DFT results

| Crystal | Case | Method | Remark | Result |
|---|---|---|---|---|
| an intermediate of the gas-phase ligand exchange Co(acac)2 + BH3 → CoH(acac) + BH2OC(CH3)(CHC(CH3)(O)) | quartet, with both the old and the new bonds; acac: acetylacetonate | ωB97M-V//ωB97X-D3(BJ) | not checked against measurements | relative enthalpy ΔH at 298 K (isolated reactants taken as zero) -81.6 kJ/mol |
| amorphous InGaZnO4 | O atom (of a hydroxyl; neighbours Zn at 2.02 Å (which has 3 O), Zn at 2.14 Å (5 O), In at 2.37 Å (6 O); H at 0.966 Å; 0.97 Å from the defect) at interstitial H (charge -1; as a hydroxyl; nearest metals Zn at 2.5 Å, Ga at 2.7 Å, Zn at 2.7 Å, In at 2.8 Å and Zn at 2.8 Å) | LAK on r2SCAN geometries | such values missed their lab check; a learned potential made the glass; metals trap two of the electrons, and in HSE06 such forms are almost never as stable as charge +1; includes a lasting rearrangement of the glass | NQCC C_Q for ¹⁷O -7.19 MHz; electric-field-gradient (EFG) asymmetry η 0.26 |
| gaseous Zr(O)H2⁺ | doublet, rearranged, cation of: dihydridooxozirconium | ωB97X-D3(BJ) | - | internuclear separation R(Zr–O) 1.830 Å; Zr-H distance (min.) 1.809 Å |
| a-SiO2 slab with 4.1 surface OH per nm² | reaction O-H* + WF6 → O-WF5* + HF at a full inhibitor layer of (dimethylamino)trimethylsilane (bound by SiMe3(NMe2) + H* → SiC3H9* + C2H7N; 2.8 per nm²), less one molecule per cell,, 1.45 nm² cell, gas at 10 Pa | transition-state theory on ωB97M-V//r2SCAN+rVV10 | not checked against measurements; one patch of a glass that a learned potential made; the slab has a lower form; with estimated vibrations | log10 of the net rate per site in s⁻¹ at 250 °C, for this reaction in the absence of competing ones -6.7; log10 of the net rate per site in s⁻¹ at 400 °C, for this reaction in the absence of competing ones -5.3; log10 of the net rate per site in s⁻¹ at 550 °C, for this reaction in the absence of competing ones -4.3 |
| Mo(110) (clean surface) | reaction Mo(PhEt)2 → C16H19Mo* + H* (by C-H scission; Mo(PhEt)2 = bis(ethylbenzene)molybdenum) at a full inhibitor layer of bis(dimethylamino)dimethylsilane (bound by SiMe2(NMe2)2 → SiC6H17N2* + ½ H2; 2.0 per nm²), less one molecule per cell,, 1.54 nm² cell | optB88-vdW//r2SCAN+rVV10 | not checked against measurements; a spectator ligand has slipped on or left its metal | activation barrier relative to the adsorbed state 0.04 eV |
| an isolated pair of neutral Cs and Hg atoms | lowest electronic state found, relative to the separate atoms | scalar-relativistic MP2 | not checked against measurements | interatomic potential energy U(r) at r = 1.6 Å 34.31 eV; interatomic potential energy U(r) at r = 1.8 Å 17.33 eV; interatomic potential energy U(r) at r = 2 Å 9.233 eV; interatomic potential energy U(r) at r = 2.2 Å 5.158 eV; interatomic potential energy U(r) at r = 2.4 Å 2.989 eV; interatomic potential energy U(r) at r = 2.6 Å 1.768 eV |
| [RuF(H2O)5]⁺(aq) | octahedral, singlet | ωB97M-V/SMD//B3LYP-D4 with no outer waters | - | E_HOMO -7.828 eV; E(LUMO) (may correspond to a diffuse state) 0.447 eV; ΔE_solv (continuum model) -354.7 kJ/mol; dipole moment (origin at the center of mass) 7.38 D |
| dissociation of adsorbed CH3NH into CH3N* and H* on Al-terminated Al3Ti(110) | - | rev-vdW-DF2 | - | length of the breaking N-H bond in the transition state 1.42 Å; magnitude of the imaginary vibrational wavenumber at the saddle point, slab kept rigid 1235 1/cm; total net Bader charge of the adsorbed species in the TS geometry -1.48 e; zero-point energy contribution to the forward activation barrier -0.20 eV |
| V_O defect in the TaC(001)–m-HfO2(001)–TaC(001) sandwich | 2.1 Å from the electrode's outer plane at interface 2, at a site bonded to 2 Hf + 1 Ta, 7.5×10¹³ per cm² | LAK | one site in one model; includes another atom's leaving its site; not checked against measurements | formation energy at the Fermi energy of the electrode, using the O2 molecule as the chemical potential reference 4.94 eV; reaction energy for O scavenging from this site by the electrode, interstitial incorporation in its interior (negative = exothermic) 6.62 eV; scavenging energy for moving this site's O into an existing C vacancy in the electrode (negative = favourable) 2.28 eV; ΔE for O transfer from this site to the nearest interface (negative = exothermic) -0.04 eV |
| the gas-phase reaction As(NEt2)3 → As(NHEt)(NEt2)2 + C2H4 | - | CCSD(T)//PBE0-D3(BJ) | not checked against measurements | HTS − H_reactants at 298 K, single step 263.1 kJ/mol |
| reaction Ir(EtCp)(cod)* → Ir(EtCp)* + cod* on Ir(111) precovered with 7.4 O per nm² | 1.61 nm² cell, cod: 1,5-cyclooctadiene | rev-vdW-DF2 | this method missed its lab check on clean surfaces' barriers; DFT didn't follow the whole path | apparent activation energy relative to the gas-phase reactant 0.52 eV |
| amorphous In-Ga-Zn-O (In:Ga:Zn = 1:1:2) | O atom (neighbours Zn at 1.95 Å (which has 4 O), Ga at 1.98 Å (5 O), Zn at 2.08 Å (4 O), In at 2.48 Å (6 O)), defect-free, quenched sample 6 | r2SCAN | not checked against measurements; a learned potential made the glass | initial-state O 1s core-level shift (CLS) from the mean O binding energy in the defect-free film -0.27 eV |
| Ru(0001) (clean surface) | bis(ethylcyclopentadienyl)ruthenium adsorbed on a full inhibitor layer of iodoethane (bound by EtI → C2H4* + I* + ½ H2; 2.5 per nm²), 1.57 nm² cell, gas at 10 Pa | transition-state theory on r2SCAN+rVV10 | not checked against measurements; with estimated vibrations | common logarithm of the fraction of sites occupied by the intact molecule at equilibrium at 250 °C, disregarding reactions -5.7 |
| gaseous GaBrI⁻ | singlet, anion of: bromoiodogallium | ωB97X-D3(BJ) | - | Hirshfeld partial charge on gallium -0.05 e; Hirshfeld partial charge on bromine -0.46 e; Hirshfeld partial charge on iodine -0.49 e |
| aqueous conversion of [Zr(NCS)(OH)3(H2O)2] (distorted octahedral, singlet, ligand bound by 1 N) to [Zr(NCS)(OH)3(H2O)3] (capped octahedral, singlet, ligand bound by 1 N) | balanced by liquid water; ligand, in any protonation state: thiocyanate | ωB97M-V/SMD//B3LYP-D4 with no outer waters | not checked against measurements | standard free energy change ΔG° at 25 °C 29.7 kJ/mol |
| clean (001) surface of C54-TiSi2 | reaction HfCl4 → HfCl3* + Cl* at a full inhibitor layer of butanethiol (bound by BuSH → C4H9S* + H*; 5.1 per nm²), 1.57 nm² cell | rev-vdW-DF2//r2SCAN+rVV10 | not checked against measurements; an unconfirmed saddle; the inhibitors move aside, over an unknown barrier; the slab has a lower form | TS energy relative to separated reactants 2.07 eV; activation barrier relative to the adsorbed state 2.43 eV; inhibitor-induced shift in transition-state energy (inhibited minus uninhibited surface, each at its best site) 5.29 eV |
| aqueous oxidation of the Si-Si bond of SiF-Si across the dimer of a nine-atom cage cut from Si(100) and capped with H (a cluster model of silicon) by peracetic acid | 3 further explicit waters, etchant at 1 mol/L, multistep oxidation | PBE0-D3(BJ)/SMD//B3LYP-D4 | this method missed its lab check | effective activation Gibbs energy at 25 °C (maximum rise above the lowest preceding minimum, reactants included) 66.6 kJ/mol; log10 of the Eyring rate constant per bond (s⁻¹) at 25 °C and 1 M etchant 1.1 |
| reaction Ni(CH3CH(CH3)NC(CH3)NC(CH3)CH3)(iPr-amd)* → Ni(iPr-amd)* + CH3CH(CH3)NC(CH3)NC(CH3)CH3* on Al/Ni-terminated NiAl(110) | iPr-amd: N,N'-diisopropylacetamidinate | rev-vdW-DF2 | this method missed its lab check | barrier height from the adsorbed reactant to the transition state 0.95 eV |
| gas-phase reaction SiCl3(OiPr) → SiCl3(OH) + propene | - | PBE0-D3(BJ) | not checked against measurements | HTS − H_reactants at 298 K, single step 215.7 kJ/mol; one-step activation entropy at 298 K and 1 bar 11 J/(mol K) |
| an extra Ru atom in amorphous Si3N4 | charge +1, Fermi level at mid-gap, mean over cells' lowest sites | HSE06 on r2SCAN geometries | not checked against measurements; a learned potential made the glass; the guest binds to a flaw of the glass in some cells | E_sol (ref. free Ru atom) -3.14 eV |
| a Si dangling bond (backed by three C) near the interface of SiO2 on 4H-SiC(1-100) | 0.3 Å into the 4H-SiC from interface 2, total charge 0, reaction: Si• + H2 → Si-H + H | r2SCAN | one path at one site in one model; a doubtful saddle; no saddle lies above both ends; the same calculation in HSE06 missed its lab check | transition-state energy, ETS, with the bare neutral dangling bond and H2 in the gas phase as the energy zero 0.87 eV |
| Cu2O(100) surface bearing 5.6 bridging OH groups per nm², representing the native oxide of copper | reaction O-H* + MoCl5 → O-MoCl4* + HCl at a full inhibitor layer of aniline (bound by aniline + OH* → C6H6N* + H2O; 4.2 per nm²), less one molecule per cell,, 1.43 nm² cell, gas at 10 Pa | transition-state theory on optB88-vdW//r2SCAN+rVV10 | not checked against measurements; an unconfirmed saddle; the adsorbed precursor is ionized, so this holds only at about one per cell; with estimated vibrations | Arrhenius activation energy Ea with the adsorbed state as initial state, T = 400 °C 1.17 eV; base-10 logarithm of the unimolecular rate constant from the adsorbed state in s⁻¹ at 400 °C 2.9 |
| monoclinic zirconium(IV) oxide | O-site N, charge 0, spin 1/2, on the O site with 3 Zr at a mean 2.09 Å, about C1 symmetry, nucleus: Zr with 6 O at 2.04 to 2.27 Å and 1 N at 2.20 Å, 2.2 Å from the atom with the most spin | r2SCAN on HSE06 geometries | this charge is never the stable one | quadrupolar coupling constant of ⁹¹Zr -28.7 MHz; site spin magnetisation (Voronoi-cell integration) -0.009 electrons |
| c-elemental silicon | substitutional I impurity | r2SCAN with HSE06 band edges | - | (2+/+) CTL above the VBM 0.40 eV; (2+/+) CTL below the CBM 0.74 eV; (+/0) CTL above the VBM 0.99 eV; donor ionization energy (+/0) 0.15 eV |